Simulation summary

LAK on r²SCAN geometries run on amorphous InGaZnO4 of low density (5.24 g/cm³), O atom (bonded to 1 In, 1 Ga and 2 Zn at 1.88 to 2.48 Å), defect-free, quenched sample 6 (remark: such values missed their lab check; a learned potential made the glass; the sign means little, as η is near 1) finished: ¹⁷O C_Q = 3.31 MHz